Calculated properties

At the r2SCAN+rVV10 level, Ba2SrLaSe4 (P2/m) shows a density of electronic states at ε$_{F}$ of 0.27 per eV per atom.
At the r2SCAN level, Ta$_{5}$Nb$_{6}$Rh (#65) shows a density of electronic states at ε$_{F}$ of 1.01 per eV per atom.
At the r2SCAN level, hafnium disilicide (#180) shows a density of electronic states at ε$_{F}$ of 0.33 per eV per atom.
According to r2SCAN, La$_{5}$RhIn$_{2}$ (#55) has a density of electronic states at ε$_{F}$ of 0.94 per eV per atom.
According to r2SCAN, Mg$_{2}$MnNi$_{2}$ (#71) has a density of electronic states at ε$_{F}$ of 0.44 per eV per atom.
At the r2SCAN level, Sc$_{4}$CuZn$_{2}$Ga (#166) shows a density of electronic states at ε$_{F}$ of 0.66 per eV per atom.
According to r2SCAN, In$_{5}$Ga$_{2}$Sn$_{4}$ (#10) has a density of electronic states at ε$_{F}$ of 0.44 per eV per atom.
At the r2SCAN level, vanadium aluminum carbide (#160) shows a density of electronic states at ε$_{F}$ of 0.59 per eV per atom.
At the r2SCAN level, Sc$_{5}$ZrAl$_{3}$ (#193) shows a density of electronic states at ε$_{F}$ of 0.83 per eV per atom.
According to r2SCAN, Nb$_{3}$V$_{3}$Sb$_{2}$ (#25) has a density of electronic states at ε$_{F}$ of 0.37 per eV per atom.
At the r2SCAN level, Ti3VGa2C2 (P3m1) shows a density of electronic states at ε$_{F}$ of 0.43 per eV per atom.
According to r2SCAN, Ca$_{2}$NiAu$_{3}$Ga$_{4}$ (#115) has a density of electronic states at ε$_{F}$ of 0.42 per eV per atom.
At the r2SCAN level, Ba4SrGa5Sn (P-6m2) shows a density of electronic states at ε$_{F}$ of 0.29 per eV per atom.
According to r2SCAN, La$_{4}$AgAl (#11) has a density of electronic states at ε$_{F}$ of 1.13 per eV per atom.
According to r2SCAN+rVV10, La$_{6}$SiTe$_{5}$ (#12) has a density of electronic states at ε$_{F}$ of 0.52 per eV per atom.
According to r2SCAN, Sc$_{3}$ZrCu$_{2}$ (#123) has a density of electronic states at ε$_{F}$ of 0.78 per eV per atom.
At the r2SCAN level, Ta2NbMo8 (C2/m) shows a density of electronic states at ε$_{F}$ of 0.49 per eV per atom.
According to r2SCAN+rVV10, Na3Th2PaTe6 (C2/m) has a density of electronic states at ε$_{F}$ of 0.35 per eV per atom.
At the r2SCAN level, SrPt$_{5}$Si$_{3}$ (#63) shows a density of electronic states at ε$_{F}$ of 0.33 per eV per atom.
According to r2SCAN, Y$_{3}$RhPt$_{2}$ZnIn$_{2}$ (#38) has a density of electronic states at ε$_{F}$ of 0.68 per eV per atom.
According to r2SCAN, Zr$_{2}$S (#58) has a density of electronic states at ε$_{F}$ of 0.55 per eV per atom.
According to r2SCAN, ScHfZr$_{2}$N (#123) has a density of electronic states at ε$_{F}$ of 0.86 per eV per atom.
According to r2SCAN, CrMnFeGa (I-4m2) has a density of electronic states at ε$_{F}$ of 0.77 per eV per atom.
At the r2SCAN level, Pr2AuP2O (C2/m) shows a density of electronic states at ε$_{F}$ of 0.067 per eV per atom.